Computed values

Si36N22C28H54 model of a-SiCN:H at 39 at% H, reaction Si-CH3 + H2O → Si-OH + CH4 of one molecule with one Si-CH3 bond, attack on Si (linked to 1 H, 3 C) with C leaving (linked to 3 H, 1 Si, at 105°/113°/114° to the breaking bond), for one representative linkage of 1.87 Å by r2SCAN+rVV10 (remark: this method missed its lab check on reaction energies; the glass is a bond-switching model) → reaction Gibbs energy including by-product desorption to the gas phase at 25 °C and 1 bar of each gas -1.21 eV, reaction Gibbs energy including by-product desorption to the gas phase at 400 °C and 1 bar of each gas -1.14 eV, reaction Gibbs energy including by-product desorption to the gas phase at 900 °C and 1 bar of each gas -1.04 eV
porous organosilicate glass (SiCOH) with two methyl groups to three Si (modelled as Si27C18O45H54), reaction Si-O + H2O → Si-OH + H-O of one molecule with one Si-O bond, at one 1.63 Å bond picked as typical, with the attacked Si bonded to 3 O and 1 C, and the leaving O to 2 Si at an angle of 134° to the bond by r2SCAN+rVV10 (remark: this method missed its lab check on reaction energies; the glass is a bond-switching model) → ΔG of reaction at 25 °C, 1 bar per gas 0.39 eV, ΔG of reaction at 400 °C, 1 bar per gas 1.00 eV, ΔG of reaction at 900 °C, 1 bar per gas 1.77 eV
PSG with a cation fraction P/(P + Si) of 1/9 (model Si32P4O74), reaction P=O + HF → P(F)-OH of one molecule with one P=O bond, at a representative 1.45 Å P=O bond, attack at the P of the PO₄ unit with bonds of 1.45, 1.57, 1.57 and 1.58 Å, double-bond O linked to 1 P by r2SCAN+rVV10 (remark: this method missed its lab check on reaction energies; the glass is a bond-switching model) → ΔG of reaction at 25 °C, 1 bar per gas 0.54 eV, ΔG of reaction at 400 °C, 1 bar per gas 1.13 eV, ΔG of reaction at 900 °C, 1 bar per gas 1.88 eV